Computed values

Q: What does r²SCAN+rVV10 give for the etch step (*O)3SiF + CF4(g) → (*O)2SiF2 + *OCF3 (CF4 breaking the Si-O back bond) on a-SiO₂ (4.1 OH/nm²) (at the Si that starts bonded to F at 1.58, O at 1.60, O at 1.61 and O at 1.63 Å, whose 1.63 Å bond breaks, 1.45 nm² cell) (remark: not checked against measurements; one patch of a glass that a learned potential made; one site of one small amorphous model; the reference surface relaxed to a lower form; the surface is metastable, as it has a lower form)?
A: The energy of adsorption before reaction (negative = favourable) is -0.36 eV and the energy change on forming the product from the separated reactants is -1.50 eV.